Calculated properties

Within PET-OMat-S (machine-learned potential), Ag2TlFeS4 [I-4] is found to have a bulk modulus B of 51 GPa.
Mg2AsN3 [Cmc21] was studied in LAK, where its median energy of optical excitations equals 9.087 eV.
U4Ir4TlIn [P4/m] (+0.75% (001) biaxial strain) was studied in PBEsol, where its net magnetization equals 0.26 μB per atom.
NaHCl2 [Pnnm] was studied in vdW-DF-cx (remark: doubtful), where its hole conductivity effective mass (directional harmonic mean) equals 1.374 m0.
C10H2F4O2S [P-1] was studied in r2SCAN+D3(BJ), where its formation energy per atom equals -0.49 eV/atom.
Within PBEsol, ordered ScHf0.5Zr1.5Al3 [Imm2] (ordered Imm2 structure with 67% unlike-atom pairs) (remark: doubtful: it relaxed to a cell whose proportions differ from the given one's by over 8%) is found to have a mean atomic volume of 18.7 A^3/atom.
Within r²SCAN, LaScOS2 [P4/nmm] is found to have an average electron effective mass of 0.51 m0.
Within PBEsol, MnFePt2Ni4 [Pmm2] (-1.6% (001) biaxial strain) is found to have a cell length a of 3.565 Å, a lattice parameter b of 3.608 Å, a unit-cell parameter c of 7.406 Å, a ρ of 12.82 g/cm3, a mean nearest-neighbour distance of 2.513 Å and a shortest bond length from Ni to its first coordination sphere of 2.487 Å.
O [P41212] (P = 6 GPa) was studied in r2SCAN+D3(BJ), where its largest local spin magnetic moment μ_spin equals 0.837 μ_B.
Sc2TaMn2 [Cmmm] was studied in r²SCAN, where its DOS near EF (about ±0.2 eV) equals 1.103 states/eV per atom, its near-EF spin polarization equals -31.08 % and its largest local spin magnetic moment μ_spin equals 2.516 μ_B.
MoSn3S8 [P3m1] was studied in rev-vdW-DF2, where its DOS near EF (about ±0.4 eV) equals 0.229 states/eV per atom.
Within optB88-vdW, La3Se2S [Immm] (remark: doubtful: it includes the strain energy of another functional's geometry) is found to have a formation energy per atom of -2.19 eV/atom.
Within PBEsol, ordered Mg0.4Hg0.4Zn0.2Te [I-4m2] (+2% (001) biaxial strain) is found to have a mean atomic volume of 33.2 A^3/atom.
AlSb [R-3m] (P = 4 GPa) was studied in PBEsol, where its DOS near EF (about ±0.2 eV) equals 0.503 states/eV per atom and its average Fermi velocity equals 14.07 10⁵ m/s.
LaAu2CdGa2 [P-3m1] was studied in r²SCAN, where its formation energy per atom equals -0.60 eV/atom.
PdAu6Al [I4/mmm] was studied in r²SCAN, where its DOS near EF (about ±0.2 eV) equals 0.280 states/eV per atom, its modulus of rigidity (Hill average) equals 29.84 GPa, its VRH Young's modulus equals 84.12 GPa, its C11 equals 185.4 GPa, its C12 equals 150.8 GPa and its C13 equals 138.3 GPa.
Within LDA, SnP [R-3m] is found to have a DOS near EF (about ±0.2 eV) of 0.095 states/eV per atom.
Fr3KBr4 [Cmmm] (-1.5% [010] uniaxial strain) was studied in HSE06, where its largest K–ligand distance in the first coordination shell equals 3.532 Å and its mean transverse strain ε_trans equals 0.201 %.
C10H2CuF12O4 [P-1] (P = 2 GPa) was studied in optB86b-vdW+U+SOC, where its net magnetization equals 0.03 μB per atom.
Co3IrN [Pm-3m] was studied in PBEsol+SOC, where its DOS near EF (about ±0.2 eV) equals 1.311 states/eV per atom, its largest local spin magnetic moment μ_spin equals 1.337 μ_B and its largest absolute orbital contribution to an atom's magnetic moment equals 0.091 μ_B.
In3Ga4SbAs6 [Cm] was studied in r²SCAN, where its mean distance between the antimony site and the 4 closest atoms equals 2.726 Å.
Ba2Sc2P2O [I4/mmm] was studied in r2SCAN-L, where its calculated bandgap equals 0.00 eV.
Nb5Ni [Cmmm] (under uniaxial strain of +2% in the [001] direction, other dimensions fixed) was studied in MACE-MPA-0 (machine-learned potential), where its elastic strain energy equals 5.236 meV/atom and its uniaxial normal stress (compression negative) equals 4.766 GPa.
HfSnSSe3 [Cm] was studied in rev-vdW-DF2, where its mean atomic volume equals 25.2 A^3/atom.